## epsilon-Bi<sub>2</sub>O<sub>3</sub> (100) surface
r2SCAN+rVV10 results
surface energy σ: 0.37 J/m^2

## perovskite-type ScRh<sub>3</sub>B
r2SCAN meta-GGA results
D<sub>calc</sub>: 8.84 g/cm^3
cohesive energy (E<sub>coh</sub>): 6.11 eV/atom
total density of states (TDOS) at E<sub>F</sub>: 0.679 per eV per atom